| Compound | Space group | System | Theory | E_vac − E_CBM [eV] |
|---|---|---|---|---|
| B₂NP | Pmn2₁, #31 | (100) slab, 4.3 Å thick film | HSE06 | 4.78 |